DFT results

We ran GLLB-SC on CaFCl [F-43m, No. 216] and found that its calculated E_gap is 10.95 eV.

When Ge4Si [Imma, No. 74] (-0.75% equibiaxial strain in (010)) is calculated with PBE, the direction-averaged in-plane stress σip (positive for tension) is -1.207 GPa.

We ran LDA on BiTaSe4 [P-6m2, No. 187] (+3% equibiaxial strain in (0001)) and found that its D(E) averaged from about 0.2 eV below to about 0.2 eV above EF is 0.786 states/eV per atom.

When InGaN2 [P3m1] (P3m1 order with 12% unlike pairs) is calculated with LDA, the energy measured from that of the P3m1 ordering with an unlike-pair fraction of 25% is 0.254 meV per atom.